Calculations on the etch step (*CH2)SiF3 + HF(g) + NH3(g) → *CH3 + NH3(g) + SiF4(g) (HF breaking the last Si-C back bond, with NH3 as the proton's relay) on hydroxylated α-cristobalite SiO2(101) (4.9 OH/nm², single silanols) (1.63 nm² supercell) with r²SCAN+rVV10 (remark: the saddle covers only a later part of the step) yield a Si-F distance at the transition state (a bond that the reaction forms) of 1.62 Å, a N-H distance at the transition state (a bond that the reaction forms) of 1.02 Å, a C-H distance at the transition state (a bond that the reaction forms) of 1.44 Å, a F-H distance at the transition state (a bond that the reaction breaks) of 3.01 Å, a N-H distance at the transition state (a bond that the reaction breaks) of 1.32 Å and a Si-C distance at the transition state (a bond that the reaction breaks) of 2.24 Å.
With r²SCAN+rVV10, we obtain for the etch step (*Si)2(*SiH)Si• + C2F6(g) → (*Si)2(*SiH)SiF + CF3(CF2)(g) (the dangling bond taking F from C2F6) on Si(100)-(2×1), with one H on each dimer atom (1.18 nm² cell) a Si-F distance at the transition state (a bond that the reaction forms) of 2.07 Å, a F-C distance at the transition state (a bond that the reaction breaks) of 1.68 Å and a lower bound on the transition state's imaginary frequency of 701 cm-1.